First-principles data

| Formula | System | Method | Remark | Result |
|---|---|---|---|---|
| gaseous ZnH(NH2)⁻ | doublet, anion of: amidohydridozinc | ωB97X-D3(BJ) | more diffuse functions might bind the anion more; the ion is at best metastable | zero point energy (ZPE) 0.773 eV; harmonic wavenumber of the lowest-frequency vibration 235 cm^-1; maximum harmonic wavenumber ν̃_max 3625 cm^-1 |
| layered hexagonal Al0.67Sc0.33N (layers constrained to be planar) co-doped with 8.33% Be on the cation sublattice and 8.33% O on the anion sublattice | stress-free, Al28Sc16Be4N44O4 SQS supercell, one configuration | HSE06 on r²SCAN+rVV10 geometries | this method missed its lab check | theoretical Eg (counting any defect levels) 2.8 eV |
| reaction CoH⁺(g) → Co(g) + H⁺(g) | - | ωB97M-V//ωB97X-D3(BJ) | not checked against measurements; the double hybrid and the other functionals disagree | dissociation energy at 0 K 8.21 eV |
| surface reaction Al(C2H5)F2_ads → AlF2_ads + C2H5_ads at the Al/Rh-terminated (110) surface of RhAl | - | RPBE//rev-vdW-DF2 | this method puts whole depositions too far uphill | reaction energy for separately adsorbed reactants and products 0.21 eV |
| cubic zinc-blende Ga0.75Sc0.25N with 16.7% of the cations substituted by Gd | stress-free, Ga28Sc12Gd8N48 SQS supercell, one configuration | PBEsol | not checked against measurements | lattice constant a 4.714 angstrom |
| N-incorporated SiO2 on the polar surfaces of 4H-SiC | C atom (bonded to 1 C at 1.67 Å and 3 Si at 1.89 to 1.92 Å; 0.0 Å from the defect's centre; at the interface at the Si face (0001) of 4H-SiC) at a C dangling bond (backed by three Si, a C adatom over a second-layer C) (charge +1; at the interface at the Si face (0001) of 4H-SiC) in a stack | PBEsol ΔSCF on HSE06 geometries | atoms' shifts narrowly missed their lab check; one small model of the interface | C 1s CLS vs. the same atom with the defect absent 1.59 eV; contribution of initial-state effects to the carbon 1s XPS shift compared with the same atom without the defect 1.71 eV; final-state component of the C 1s CLS vs. the same atom in the defect-free cell -0.12 eV |
| tBuCOOH adsorbed on bare θ-TaN(0001), ending in Ta | coverage 1.12 per nm², reacted: split into C5H9 (on Ta), O (on Ta) and OH (on Ta), 2 C-O bonds opened | r²SCAN+rVV10 | this method missed its lab check; the surface is metastable, as it has a lower form; other products may be lower | adsorption energy of the reacted state relative to the gas-phase molecule (negative if exothermic) -8.50 eV |
| the gas-phase reaction ZnH(iPr) → ZnH2 + propene | - | CCSD(T)//PBE0-D3(BJ) | not checked against measurements | reaction enthalpy change, ΔH_rxn (298 K) 91.1 kJ/mol |